DFT results

PW91 predicts that Tl2Ga2Te3Se (Fmm2, #42) (remark: doubtful: it includes the strain energy of another functional's geometry) has an energy of mixing from TlGaTe2 and TlGaSe2 in the I4/mcm structure of 6.603 meV/atom. B3LYP gives K2TaNbO6 (Fm-3m, #225) a calculated widest gap near the Fermi level of 3.432 eV and a calculated gap between filled and empty levels of 3.432 eV. In experiments on KTa0.5Nb0.5O3 (alloy), the band gap is 3.6 eV. DFT (PBE) gives In5P4As (Imm2, #44) a volume of 27.0 Å³ per atom. LAK gives Ge substituting for In (site 2 of 2) in a sheet of InGa2Se3 (25% Ge) (remark: doubtful) a work function of 3.77 eV. PET-MAD-S 1.6 (machine-learned potential) predicts that ScGaF6 (R-3) has a volume of 13.3 Å³ per atom. DFT (PBE) predicts that ZnInGaTe4 (I-4) has a volume of 33.2 Å³ per atom. PET-OMat-S (machine-learned potential) predicts that the (100) surface of ZrCuSn2 (P4/nmm) (8.3 Å film) has a surface energy of 1.09 J/m². DFT (LDA) gives Ga2PAs (Pmc21, #26) an energy of formation of -0.34 eV per atom. DFT (r2SCAN) predicts that a Sn2Si3C4Ge(11-20) slab (P3m1, #156) (5.2 Å film) has a density of states within about 0.2 eV of the Fermi level of 0.269 states/eV per atom. DFT (r2SCAN) predicts that the (10-10) surface of MgYAg (P-62m) (6.5 Å film) has a mean distance to the nearest neighbour of 2.889 Å, a distance between the film's outermost nuclei of 5.021 Å and a shortest distance between two atoms of 2.779 Å. PET-OMat-S (machine-learned potential) gives Cu substituting for Zn (site 1 of 3) in CdZn3O4 (Pm) (1 in 12) a substitution energy of 2.50 eV. PBE+D3(BJ) predicts that NbSnS4 (P2/m, #10) has a mean spacing of the layers of 5.602 Å.